Simulation summary

compound  space group  case  theory  calculated VBM–CBM gap [eV]
orthorhombic Ga3AlBP5  Imm2  in the unit cell of Ga3AlBAs5  HSE06  1.66